Relaxed structures from a DFT study of HCOOH adsorbed on amorphous HfO2 with 6.7 F per nm²

They can include metastable forms and reference structures, such as a clean host or a free molecule. Learned potentials proposed many of the starting structures, and made any amorphous part.

A slab (CF8H8Hf28O57), relaxed in r2SCAN+rVV10 with the first 49 atoms held:
102
Lattice="11.0452 0 0 -0.3012 10.8186 0 0 0 30" pbc="T T F"
H 3.936 6.808 5
O 4.146 7.473 5.655
H 0.503 1.544 6.021
H 2.618 3.776 6.006
O 1.034 0.885 6.479
O 1.971 3.436 6.627
H 6.892 8.544 6.691
O 1.544 9.102 6.869
O 9.528 8.735 7.066
Hf 3.057 7.979 7.209
H 4.377 10.627 7.22
O 2.018 6.307 7.3
O 4.565 9.685 7.311
O 6.901 8.257 7.61
Hf -0.088 9.996 7.559
O 10.165 4.413 7.75
Hf 2.333 1.742 7.914
O 4.261 1.958 7.916
Hf 1.026 4.792 7.981
H 6.879 6.044 7.958
O 9.872 0.572 8.287
O 6.962 5.309 8.578
O 7.571 2.533 8.751
Hf 8.725 8.243 8.782
O 1.72 0.124 8.932
Hf 5.617 9.168 9.042
O 1.548 3.061 9.13
Hf 8.717 4.309 9.109
O 3.958 7.954 9.117
Hf 5.618 2.347 9.356
O 9.403 6.454 9.389
O 10.53 9.066 9.431
O 5.564 0.263 9.567
Hf 8.797 1.012 9.78
O 7.66 9.826 9.836
O 0.983 5.385 9.872
O 5.046 4.194 9.951
O 6.887 7.56 9.973
O 9.74 2.813 10.215
Hf 6.206 5.764 10.69
O 1.466 8.172 10.661
Hf 0.733 10.249 10.7
Hf -0.152 6.857 10.828
Hf 0.517 3.438 10.92
O 7.726 4.499 10.956
O 4.279 2.079 11.061
O 6.846 1.814 11.203
Hf 3.387 7.977 11.179
O 5.192 9.052 11.168
O 9.973 0.175 11.254
O 0.997 1.498 11.351
O 4.177 6.16 11.37
O 10.301 5.059 11.624
O 2.801 10.223 11.571
Hf 5.17 0.333 11.671
Hf 7.362 8.709 11.728
Hf 4.029 3.955 11.82
O 9.399 8.117 11.778
O 2.04 4.144 12.179
O 6.852 6.84 12.389
O 6.688 10.448 12.518
Hf 7.381 3.166 12.634
O 5.781 4.396 12.637
O 0.438 9.866 12.729
Hf 10.745 1.07 12.985
O 0.389 6.896 12.963
O -0.035 3.151 13.227
O 2.916 8.132 13.23
O 8.836 1.8 13.295
O 4.45 0.196 13.601
O 3.78 2.808 13.55
Hf 10.29 5.126 13.603
Hf 10.066 8.603 13.705
Hf 2.286 10.168 13.667
O 8.298 4.742 13.772
O 7.909 8.667 13.861
O 1.542 1.187 14.022
O 6.48 1.875 14.109
Hf 1.923 3.29 14.114
Hf 7.854 0.201 14.184
Hf 7.493 6.611 14.246
O 9.571 10.511 14.333
O 3.329 5.297 14.374
Hf 1.94 6.791 14.379
O 9.48 6.828 14.617
F 5.48 7.216 14.72
O 0.851 5.025 14.832
Hf 4.688 1.707 15.047
O 0.906 8.613 14.97
F 5.237 3.767 15.576
O 2.962 10.719 15.694
Hf 4.646 5.65 15.808
F 6.628 10.572 15.813
F 2.827 2.73 15.877
H 1.016 9.049 15.899
F 6.785 5.739 15.99
F 3.113 7.181 16.04
F 5.125 1.51 16.908
C 2.396 10.6 16.866
O 1.441 9.866 17.095
F 4.213 5.419 17.628
H 3.155 0.392 17.652

A slab (CF8H8Hf28O57), relaxed in r2SCAN+rVV10 with the first 49 atoms held:
102
Lattice="11.0452 0 0 -0.3012 10.8186 0 0 0 30" pbc="T T F"
H 3.936 6.808 5
O 4.146 7.473 5.655
H 0.503 1.544 6.021
H 2.618 3.776 6.006
O 1.034 0.885 6.479
O 1.971 3.436 6.627
H 6.892 8.544 6.691
O 1.544 9.102 6.869
O 9.528 8.735 7.066
Hf 3.057 7.979 7.209
H 4.377 10.627 7.22
O 2.018 6.307 7.3
O 4.565 9.685 7.311
O 6.901 8.257 7.61
Hf -0.088 9.996 7.559
O 10.165 4.413 7.75
Hf 2.333 1.742 7.914
O 4.261 1.958 7.916
Hf 1.026 4.792 7.981
H 6.879 6.044 7.958
O 9.872 0.572 8.287
O 6.962 5.309 8.578
O 7.571 2.533 8.751
Hf 8.725 8.243 8.782
O 1.72 0.124 8.932
Hf 5.617 9.168 9.042
O 1.548 3.061 9.13
Hf 8.717 4.309 9.109
O 3.958 7.954 9.117
Hf 5.618 2.347 9.356
O 9.403 6.454 9.389
O 10.53 9.066 9.431
O 5.564 0.263 9.567
Hf 8.797 1.012 9.78
O 7.66 9.826 9.836
O 0.983 5.385 9.872
O 5.046 4.194 9.951
O 6.887 7.56 9.973
O 9.74 2.813 10.215
Hf 6.206 5.764 10.69
O 1.466 8.172 10.661
Hf 0.733 10.249 10.7
Hf -0.152 6.857 10.828
Hf 0.517 3.438 10.92
O 7.726 4.499 10.956
O 4.279 2.079 11.061
O 6.846 1.814 11.203
Hf 3.387 7.977 11.179
O 5.192 9.052 11.168
O 9.965 0.185 11.259
O 0.998 1.5 11.354
O 4.182 6.153 11.362
O 10.291 5.042 11.611
O 2.799 10.207 11.592
Hf 5.134 0.315 11.683
Hf 7.38 8.714 11.733
Hf 4.028 3.966 11.802
O 9.408 8.118 11.793
O 2.042 4.136 12.182
O 6.862 6.846 12.388
O 6.66 10.444 12.535
Hf 7.394 3.174 12.611
O 5.78 4.388 12.631
O 0.423 9.889 12.708
O 0.392 6.862 12.927
Hf 10.757 1.078 12.991
O -0.026 3.153 13.244
O 2.949 8.103 13.223
O 8.834 1.795 13.298
O 3.79 2.826 13.548
Hf 10.286 5.126 13.593
O 4.402 0.196 13.659
Hf 10.128 8.607 13.745
Hf 2.212 10.103 13.712
O 8.296 4.749 13.767
O 7.912 8.685 13.882
O 1.556 1.178 14.045
O 6.48 1.892 14.102
Hf 1.922 3.331 14.128
Hf 7.876 0.187 14.179
Hf 7.505 6.629 14.246
O 9.585 10.521 14.342
O 3.289 5.274 14.421
Hf 1.88 6.863 14.398
O 9.493 6.827 14.618
F 5.48 7.221 14.702
O 0.83 5.039 14.845
O 0.927 8.626 14.869
Hf 4.705 1.753 14.975
F 5.248 3.761 15.621
Hf 4.63 5.666 15.788
O 2.901 10.555 15.787
F 6.666 10.655 15.85
F 2.841 2.694 15.87
F 6.786 5.754 15.981
F 3.151 7.229 16.038
F 5.015 1.442 16.938
C 2.617 10.178 16.944
H 1.883 9.385 17.101
F 4.205 5.435 17.619
H 4.142 0.568 17.685
O 3.157 10.676 17.985

A slab (CF8H8Hf28O57), relaxed in r2SCAN+rVV10 with the first 49 atoms held:
102
Lattice="11.0452 0 0 -0.3012 10.8186 0 0 0 30" pbc="T T F"
H 3.936 6.808 5
O 4.146 7.473 5.655
H 0.503 1.544 6.021
H 2.618 3.776 6.006
O 1.034 0.885 6.479
O 1.971 3.436 6.627
H 6.892 8.544 6.691
O 1.544 9.102 6.869
O 9.528 8.735 7.066
Hf 3.057 7.979 7.209
H 4.377 10.627 7.22
O 2.018 6.307 7.3
O 4.565 9.685 7.311
O 6.901 8.257 7.61
Hf -0.088 9.996 7.559
O 10.165 4.413 7.75
Hf 2.333 1.742 7.914
O 4.261 1.958 7.916
Hf 1.026 4.792 7.981
H 6.879 6.044 7.958
O 9.872 0.572 8.287
O 6.962 5.309 8.578
O 7.571 2.533 8.751
Hf 8.725 8.243 8.782
O 1.72 0.124 8.932
Hf 5.617 9.168 9.042
O 1.548 3.061 9.13
Hf 8.717 4.309 9.109
O 3.958 7.954 9.117
Hf 5.618 2.347 9.356
O 9.403 6.454 9.389
O 10.53 9.066 9.431
O 5.564 0.263 9.567
Hf 8.797 1.012 9.78
O 7.66 9.826 9.836
O 0.983 5.385 9.872
O 5.046 4.194 9.951
O 6.887 7.56 9.973
O 9.74 2.813 10.215
Hf 6.206 5.764 10.69
O 1.466 8.172 10.661
Hf 0.733 10.249 10.7
Hf -0.152 6.857 10.828
Hf 0.517 3.438 10.92
O 7.726 4.499 10.956
O 4.279 2.079 11.061
O 6.846 1.814 11.203
Hf 3.387 7.977 11.179
O 5.192 9.052 11.168
O 9.958 0.186 11.262
O 0.989 1.501 11.35
O 4.184 6.15 11.361
O 10.291 5.045 11.61
O 2.791 10.204 11.59
Hf 5.142 0.309 11.665
Hf 7.386 8.712 11.734
Hf 4.026 3.967 11.798
O 9.412 8.12 11.798
O 2.041 4.128 12.181
O 6.861 6.842 12.388
O 6.674 10.444 12.525
Hf 7.383 3.166 12.622
O 5.771 4.378 12.646
O 0.427 9.9 12.716
O 0.397 6.863 12.928
Hf 10.751 1.078 12.991
O -0.036 3.157 13.244
O 2.961 8.104 13.229
O 8.82 1.793 13.317
O 3.779 2.796 13.536
O 4.433 0.172 13.609
Hf 10.286 5.132 13.592
Hf 10.137 8.613 13.75
Hf 2.219 10.115 13.743
O 8.296 4.746 13.761
O 7.906 8.681 13.886
O 1.549 1.197 14.029
O 6.449 1.86 14.121
Hf 1.908 3.337 14.124
Hf 7.864 0.18 14.183
Hf 7.504 6.624 14.244
O 9.576 10.52 14.341
O 3.289 5.246 14.395
Hf 1.888 6.871 14.401
O 9.492 6.827 14.618
F 5.481 7.197 14.712
O 0.829 5.04 14.847
Hf 4.629 1.705 14.937
O 0.943 8.631 14.861
F 5.225 3.701 15.627
F 2.957 10.727 15.675
Hf 4.629 5.62 15.77
F 2.849 2.7 15.87
F 6.699 10.62 15.891
F 6.783 5.703 15.961
F 3.166 7.172 16.042
O 5.142 1.421 17.058
H 3.544 10.292 17.061
F 4.231 5.369 17.608
C 5.113 0.548 17.925
O 4.087 10.299 17.902
H 5.727 0.639 18.823

A slab (CF8H8Hf28O57), relaxed in r2SCAN+rVV10 with the first 49 atoms held:
102
Lattice="11.0452 0 0 -0.3012 10.8186 0 0 0 30" pbc="T T F"
H 3.936 6.808 5
O 4.146 7.473 5.655
H 0.503 1.544 6.021
H 2.618 3.776 6.006
O 1.034 0.885 6.479
O 1.971 3.436 6.627
H 6.892 8.544 6.691
O 1.544 9.102 6.869
O 9.528 8.735 7.066
Hf 3.057 7.979 7.209
H 4.377 10.627 7.22
O 2.018 6.307 7.3
O 4.565 9.685 7.311
O 6.901 8.257 7.61
Hf -0.088 9.996 7.559
O 10.165 4.413 7.75
Hf 2.333 1.742 7.914
O 4.261 1.958 7.916
Hf 1.026 4.792 7.981
H 6.879 6.044 7.958
O 9.872 0.572 8.287
O 6.962 5.309 8.578
O 7.571 2.533 8.751
Hf 8.725 8.243 8.782
O 1.72 0.124 8.932
Hf 5.617 9.168 9.042
O 1.548 3.061 9.13
Hf 8.717 4.309 9.109
O 3.958 7.954 9.117
Hf 5.618 2.347 9.356
O 9.403 6.454 9.389
O 10.53 9.066 9.431
O 5.564 0.263 9.567
Hf 8.797 1.012 9.78
O 7.66 9.826 9.836
O 0.983 5.385 9.872
O 5.046 4.194 9.951
O 6.887 7.56 9.973
O 9.74 2.813 10.215
Hf 6.206 5.764 10.69
O 1.466 8.172 10.661
Hf 0.733 10.249 10.7
Hf -0.152 6.857 10.828
Hf 0.517 3.438 10.92
O 7.726 4.499 10.956
O 4.279 2.079 11.061
O 6.846 1.814 11.203
Hf 3.387 7.977 11.179
O 5.192 9.052 11.168
O 9.956 0.183 11.262
O 0.985 1.499 11.351
O 4.184 6.15 11.362
O 10.293 5.045 11.612
O 2.787 10.205 11.59
Hf 5.144 0.313 11.664
Hf 7.389 8.709 11.733
Hf 4.034 3.961 11.81
O 9.412 8.121 11.805
O 2.048 4.112 12.181
O 6.868 6.84 12.386
O 6.687 10.45 12.511
Hf 7.392 3.172 12.613
O 5.779 4.387 12.646
O 0.423 9.899 12.72
O 0.399 6.861 12.93
Hf 10.746 1.074 12.992
O -0.038 3.154 13.244
O 2.962 8.103 13.23
O 8.818 1.787 13.315
O 4.44 0.153 13.605
O 3.79 2.768 13.551
Hf 10.292 5.131 13.595
Hf 2.223 10.114 13.742
O 8.302 4.745 13.765
Hf 10.135 8.615 13.757
O 7.894 8.682 13.897
O 1.538 1.192 14.033
O 6.451 1.885 14.07
Hf 1.916 3.32 14.123
Hf 7.844 0.186 14.173
Hf 7.504 6.621 14.244
O 3.298 5.236 14.371
Hf 1.892 6.867 14.4
O 9.561 10.519 14.353
O 9.493 6.829 14.62
F 5.475 7.179 14.701
O 0.839 5.034 14.845
Hf 4.673 1.674 14.945
O 0.946 8.629 14.863
F 5.248 3.691 15.602
F 2.954 10.765 15.669
Hf 4.629 5.598 15.756
F 6.43 10.728 15.769
F 2.844 2.699 15.878
F 6.783 5.706 15.967
F 3.161 7.133 16.051
O 4.984 1.553 17.133
H 3.018 0.287 17.188
F 4.222 5.297 17.59
O 3.21 0.59 18.121
C 4.306 1.275 18.121
H 4.615 1.603 19.116
